DFT results

tetragonal CuHfP2 (copper hafnium phosphide) in P4/nmm by PBEsol → lowest optical-branch frequency at the BZ center (negative for an imaginary mode) 70.40 cm-1
tetragonal Pb4CdS5 (lead cadmium sulfide) in I4/m by PET-OMat-S (machine-learned potential) → lowest optical-branch frequency at the BZ center (negative for an imaginary mode) -49.51 cm-1
hexagonal MgCuAs (magnesium copper arsenide) in P6_3mc by PBEsol → lowest optical-branch frequency at the BZ center (negative for an imaginary mode) 99.24 cm-1
tetragonal Gd-Zn-Sn compound GdZnSn2 in P4/nmm by MACE-MPA-0 (machine-learned potential) → lowest optical-branch frequency at the BZ center (negative for an imaginary mode) 46.44 cm-1
monoclinic ordered Sn0.75Ge0.25SSe in Pm by rVV10 → lowest optical-branch frequency at the BZ center (negative for an imaginary mode) 37.51 cm-1
TaRu3Co2Al4 in Amm2 by PET-OMat-S (machine-learned potential) → lowest optical-branch frequency at the BZ center (negative for an imaginary mode) 89.23 cm-1
orthorhombic ordered AlP0.4Sb0.6 in Imm2 by PBEsol → lowest optical-branch frequency at the BZ center (negative for an imaginary mode) 52.79 cm-1
orthorhombic La-Co-Ga compound LaCo2Ga5 in Immm by PBEsol → lowest optical-branch frequency at the BZ center (negative for an imaginary mode) 67.62 cm-1